Simulation summary

anti-Th3P4-type Gd4Sb3; r²SCAN+rVV10; Gd 5d orbital occupancy per atom 2.2; Gd 5d-band center vs. E_F (occupied states) -2.43 eV; Gd 4f orbital occupancy per atom 7.0; Gd 4f-band center vs. E_F (occupied states) -5.90 eV; Sb 5s orbital occupancy per atom 1.5; Sb 5s-band center vs. E_F (occupied states) -9.69 eV
Hf4MnRu3 intermetallic (Pmmm); r²SCAN; Hf 5d orbital occupancy per atom 2.9; Hf 5d-band center vs. E_F (occupied states) -2.47 eV; Mn 3d orbital occupancy per atom 6.0; Mn 3d-band center vs. E_F (occupied states) -0.95 eV; Ru 4d orbital occupancy per atom 7.4; Ru 4d-band center vs. E_F (occupied states) -2.54 eV
lithium chromium selenide (LiCr5Se8) (Cm); HSE; theoretical E_g^dir 1.18 eV
CsGdS2O8 (R32); r²SCAN; formation energy relative to the convex hull 12 meV per atom; cohesive energy (E_coh) 5.00 eV per atom; density ρ 3.90 g cm⁻³
scandium selenide (ScSe) (P63/mmc); r²SCAN; Sc 3d PDOS at E_F (states/eV/Sc atom) 0.81; Se 4p PDOS at E_F (states/eV/Se atom) 0.032
CrPt4CuGa2 (P4/mmm); r²SCAN; average Cr Bader charge 1.04 e; average Pt Bader charge -0.75 e; average Cu Bader charge 0.34 e; average Ga Bader charge 0.80 e
C9H9Cl2N3O3S (P-1); r²SCAN+rVV10; VB1–VB2 splitting 0.02 eV
FeSn3 intermetallic (Cmce); r²SCAN; Fe local moment 2.48 Bohr magnetons
Y3In3TiSe8 (R-3m); r²SCAN+rVV10; V_zz at the Ti nucleus -1.29 ×10²¹ V/m²; asymmetry parameter η of the Ti EFG tensor 0.00; absolute value of the nuclear quadrupole coupling constant of titanium 7.72 MHz; Ti NQR frequency ν_NQR (highest line) 1.65 MHz
silver osmium bromide (Ag3OsBr8) (C222); r²SCAN+rVV10; Os-site μ_spin magnitude (incl. SOC) 1.12 Bohr magnetons
yttrium iron germanide (YFe3Ge2) (P63/mmc); r²SCAN; Ge 4p orbital occupancy per atom 3.2; Ge 4p-band center vs. E_F (occupied states) -3.52 eV
Ca2SeF2 (I4/mmm); r²SCAN; V_zz at the F nucleus 1.36 ×10²¹ V/m²; asymmetry parameter η of the F EFG tensor 0.00
CaBi6O20P4 (P-1); HSE; theoretical E_g^dir 4.98 eV; theoretical band gap in the presence of spin-orbit coupling 4.40 eV; theoretical minimum vertical band gap in the presence of SOC 4.46 eV
Ba2PdIn3 intermetallic (Cm); r²SCAN; V_zz at the Pd nucleus 6.18 ×10²¹ V/m²; asymmetry parameter η of the Pd EFG tensor 0.83; absolute value of the nuclear quadrupole coupling constant of palladium 98.6 MHz; Pd NQR frequency ν_NQR (highest line) 26.8 MHz
ScCuPbSeS2 (Cmcm); r²SCAN + spin-orbit coupling; spin splitting ΔE_VB 0.00 meV; valence-band spin-splitting coefficient α 0.00 eV Å; conduction band spin-splitting energy 0.00 meV; conduction-band spin-splitting coefficient α 0.00 eV Å
C10H8O2 (P21); r²SCAN+rVV10; C 2p orbital occupancy per atom 2.7; mean energy of the filled carbon 2p states measured from the valence band edge -5.04 eV; H 1s orbital occupancy per atom 0.7; mean energy of the filled hydrogen 1s states measured from the valence band edge -5.62 eV; O 2p orbital occupancy per atom 4.5; mean energy of the filled oxygen 2p states measured from the valence band edge -4.44 eV
C9H11NO3S (P-1); r²SCAN+rVV10; conduction-band effective mass 17° off the ac-plane normal 5.4 m₀; effective mass of electrons at an angle of 15° to the crystallographic a axis 9.9 m₀; electron mass 5° off the ab-plane normal 41 m₀
ScIrGa4Al intermetallic (P4/mmm); r²SCAN; mean Sc Bader volume 11.3 Å^3; mean Ir Bader volume 22.3 Å^3; mean Ga Bader volume 17.2 Å^3; mean Al Bader volume 16.7 Å^3
PdTi3Te6 (R-3); r²SCAN; formation enthalpy -0.75 eV per atom
zinc niobium fluoride (ZnNbF6) (P-1); r²SCAN; absolute value of the nuclear quadrupole coupling constant of niobium 91.2 MHz; Nb NQR frequency ν_NQR (highest line) 14.2 MHz
Ca3Pt3Ga (Cmcm); r²SCAN; mean Ca Bader volume 14.1 Å^3; mean Pt Bader volume 30.7 Å^3; mean Ga Bader volume 19.0 Å^3
La2Pd4Sb3P (P-4m2); r²SCAN; ω_p 3.71 eV; root-mean-square Fermi velocity 6.31 ×10⁵ m/s; product of resistivity and mean free path 23.1 ×10⁻¹⁶ Ω m²; lowest plasma frequency ω_p 2.49 eV; max. plasma freq. 4.20 eV; product of bulk resistivity and mean free path (ρ_0λ) along the optimal axis 18.0 ×10⁻¹⁶ Ω m²
Pd2SrGeSb (P4/nmm); r²SCAN; ρλ along the worst axis 21.3 ×10⁻¹⁶ Ω m²
LaY2Ag6 intermetallic (P6/mmm); r²SCAN; average La Bader charge 1.40 e; average Y Bader charge 1.68 e; average Ag Bader charge -0.79 e